Simulation summary

r2SCAN run on SrSmCuS3 (Pnma, no. 62) (remark: 4f levels left out) finished: band-gap shift per unit pressure = -9.4 meV/GPa, theoretical band gap volume deformation potential = 0.53 eV, theoretical slope of the minimum direct gap vs. ln(V/V0) = 0.53 eV, inverse volume compressibility = 57.1 GPa
r²SCAN+U run on CuTi3Sn2(PO4)6 (P1, no. 1) finished: band-gap shift per unit pressure = 5.6 meV/GPa, theoretical band gap volume deformation potential = -0.28 eV, theoretical slope of the minimum direct gap vs. ln(V/V0) = -0.35 eV, inverse volume compressibility = 49.8 GPa